Calculated properties

According to r2SCAN+rVV10, tungsten diselenide [P63/mmc, hexagonal] (polytype 2H, shear plane (10-10), shear direction [-12-10], other σij = 0) has an effective elastic constant of the slowest sound wave at shear strain γ = 17.5% of -0.9 GPa. According to r²SCAN, calcium oxide [Fm-3m, cubic] (under [110] uniaxial tensile stress) has a ρv² of the slowest elastic wave at 15% elongation of 15.4 GPa. According to r²SCAN, aluminum arsenide [F-43m, cubic] (relaxed (111)[11-2] shear, constant hydrostatic P = 4 GPa, stress and strain measured from the pressurized state) has an effective elastic constant of the slowest sound wave at shear strain γ = 31.5% of 6.5 GPa. At the GGA-PBEsol level, nickel [Fm-3m, cubic] (pure shear stress on the (110) plane in the [001] direction) (remark: past the first instability in PBEsol) shows an effective elastic constant of the slowest sound wave at shear strain γ = 17.5% of -1.7 GPa, an effective elastic constant of the slowest sound wave at shear strain γ = 21% of -13.8 GPa, an effective elastic constant of the slowest sound wave at shear strain γ = 24.5% of -22.6 GPa and an effective elastic constant of the slowest sound wave at shear strain γ = 28% of -30.0 GPa. According to r²SCAN, zinc telluride [F-43m, cubic] (under [100] uniaxial tensile stress) has a ρv² of the slowest elastic wave at 25% elongation of 2.2 GPa and a ρv² of the slowest elastic wave at 27.5% elongation of 1.4 GPa. At the r²SCAN level, InSb [F-43m] (in shear on (111) along [11-2], other stresses relaxed) shows an effective elastic constant of the slowest sound wave at shear strain γ = 28% of 2.5 GPa. At the r²SCAN level, Mo3Si [Pm-3n] (Cr3Si-type structure, in tension along [100], other stresses relaxed) shows a ρv² of the slowest elastic wave at 15% elongation of 47.8 GPa and a ρv² of the slowest elastic wave at 17.5% elongation of 34.9 GPa. According to r²SCAN, yttrium oxide [Ia-3, cubic] (C-type structure, uniaxial tensile stress along [110]) has a ρv² of the slowest elastic wave at 15% elongation of 21.0 GPa. At the r²SCAN level, palladium monosilicide [Pnma, orthorhombic] (MnP prototype, b < a < c setting, pure shear stress on (010) along [100], other strains free to relax) shows an effective elastic constant of the slowest sound wave at shear strain γ = 17.5% of 4.5 GPa. At the r²SCAN level, Rh [Fm-3m] (in tension along [211], other stresses relaxed) (remark: run without spin, though a magnetic state lies lower at the highest stress) shows a ρv² of the slowest elastic wave at 7.5% elongation of 59.9 GPa. At the r²SCAN level, ruthenium monosilicide [Pm-3m, cubic] (stretched equally in all directions within (100), thickness unconstrained) (remark: past the first instability in r2SCAN) shows an effective elastic constant of the slowest sound wave at a biaxial strain of 8% of 10.6 GPa and an effective elastic constant of the slowest sound wave at a biaxial strain of 12% of -15.9 GPa. According to r²SCAN, WC [P-6m2] (WC-type structure, in compression along [0001], other stresses relaxed) has a minimum Christoffel stiffness over all directions and polarizations (18% strain in compression) of 82.2 GPa. At the r²SCAN level, AuSn [P63/mmc, hexagonal] (NiAs-type crystal, [0001] tensile test, cell otherwise free to relax) shows a ρv² of the slowest elastic wave at 6.2% elongation of 4.3 GPa. At the r²SCAN level, tin dioxide [P42/mnm, tetragonal] (rutile-type, [100] uniaxial tension, all other stress components relaxed) (remark: past the first instability in r2SCAN) shows a ρv² of the slowest elastic wave at 25% elongation of 18.2 GPa. According to r²SCAN, aluminum nitride [F-43m, cubic] (pure shear stress on the (111) plane in the [-1-12] direction) has an effective elastic constant of the slowest sound wave at shear strain γ = 14% of 16.3 GPa and an effective elastic constant of the slowest sound wave at shear strain γ = 17.5% of 3.6 GPa. According to r²SCAN, Mo3Al [Pm-3n] (Cr3Si-type structure, in shear on (001) along [110], other stresses relaxed) has an effective elastic constant of the slowest sound wave at shear strain γ = 28% of 23.0 GPa.